First-principles data

When beta-MnS is calculated with r²SCAN+rVV10, the bulk modulus is 62 GPa. When MnS (Fm-3m) is measured, the bulk modulus is 72 GPa.

We ran r²SCAN on Ir2Si [Fm-3m] and found that its bulk modulus is 277 GPa.

We ran r²SCAN on Sc2WN4 [Fd-3m] and found that its bulk modulus is 214 GPa.

We ran r²SCAN on Al2ReMoSi2 [P4mm] and found that its bulk modulus is 202 GPa.

We ran r²SCAN on Ca2OBr2 [P21/c] and found that its bulk modulus is 41 GPa.

When ScSbO4 [I41md] is calculated with r²SCAN, the bulk modulus is 192 GPa.

When K3Na3Ni4O8 [P1] is calculated with r²SCAN+U, the bulk modulus is 38 GPa.

When InAgSrBaP2H2 [Pmna] is calculated with r²SCAN, the bulk modulus is 44 GPa.